DFT results

DFT-r2SCAN gives a (103)-oriented surface of MnPd7P2 in I4/mmm, tetragonal (Pd termination above Pd, Pd and MnP2) a work function of 4.48 eV.
DFT-r2SCAN predicts that the (010) surface of LaIrIn4 in Cmcm (ending in half a plane of In over In) has a tensile surface stress averaged over directions of 0.4 N/m.
r2SCAN with HSE06 band edges predicts that a missing S atom (v_S) in BaCuScS3 in Cmcm, orthorhombic (site 8f at 0 0.37 0.55) (remark: further charges may be stable) has a transition level above valence band (+2/+1) of 1.14 eV, a transition level below conduction band (+2/+1) of 0.64 eV, a transition level above valence band (+1/0) of 1.33 eV and a transition level below conduction band (+1/0) of 0.44 eV.
r2SCAN+rVV10 gives the (100) surface of In4Te3 in Pnnm (ending in In over In and InTe3, from the bulk band edges) an electron affinity of 3.84 eV.
DFT-HSE06 predicts that a (100)-oriented surface of CsSrF3 (cesium strontium fluoride) in Pm-3m, cubic (a half-occupied layer of CsF termination above SrF2, from the bulk band edges) has an ionization potential of 8.21 eV.
DFT-r2SCAN predicts that a random alloy of CuGa0.25Fe0.75S2 in I-42d, tetragonal has an energy of formation of -0.58 eV per atom.
r2SCAN with HSE06 band edges predicts that F on the O site (F_O) in La2YRhO6 in P21/c, monoclinic (site 4e at 0.15 0.04 0.26) has a zero phonon line (hole capture at charge 0) of 2.18 eV, a relaxation energy (hole capture at charge 0) of 1.26 eV, a mean phonon energy (hole capture at charge 0) of 45 meV, a lower bound on the Huang Rhys factor (hole capture at charge 0) of 28.2, a classical barrier to nonradiative capture (hole capture at charge 0) of 0.17 eV and an emission peak if radiative (hole capture at charge 0) of 0.92 eV.
DFT-HSE06 gives the (21-34) surface of Bi6SeO12 in R-3 (ending in 2 O over 3 O, from the bulk band edges) an ionization potential of 6.11 eV.
r2SCAN+rVV10 with HSE06 band edges gives I on the Te site (I_Te) in Y2Te3 (yttrium(III) telluride) in R-3m, rhombohedral (site 6c at 0 0 0.22) (remark: further charges may be stable) a transition level above valence band (+1/0) of 1.48 eV and a transition level below conduction band (+1/0) of 0.04 eV.
DFT-HSE06 predicts that a (10-10)-oriented surface of In2TeO6 (indium tellurate) in P321, trigonal (2 O termination above O, from the bulk band edges) has an ionization potential of 9.30 eV.
DD-RSH-CAM gives a missing H atom (v_H) in Li4CaB10O16(OH)4 in Pnc2, orthorhombic (site 4c at 0.32 0.12 0.36) (remark: further charges may be stable) a transition level below conduction band (0/-1) of 5.21 eV.
DFT-HSE06 gives the (010) surface of ScPS4 in P-1 (ending in S over S and P, from the bulk band edges) an electron affinity of 4.45 eV.